First-principles data

Q: What does GGA-PBEsol give for Hf3GeSi4O16 (P1) (remark: doubtful: the cell and its end members may not have kept one structure)?
A: The enthalpy of mixing ΔH_mix from the P21 end members HfSiO4 and GeSiO4 is -11.65 meV atom⁻¹.